At the DFT-r2SCAN level, Y3Cu4Si4 in Immm, no. 71 shows a resistivity rise at 300 K of 0.38 % per K, a resistivity at 77 K of 2.7 μΩ cm, a resistivity of 8nm wire along best of three axes at 300 K of 32 μΩ cm, a current weighted mean free path at 300 K of 16 nm, a Drude lifetime at 300 K of 25 fs and an electronic thermal conductivity by Wiedemann Franz at 300 K of 37 W/(m K).

At the DFT-r2SCAN level, SrNb2O6 in P63/mcm (remark: has imaginary modes; without LO-TO splitting) shows a highest zone-center phonon frequency of 743 cm-1.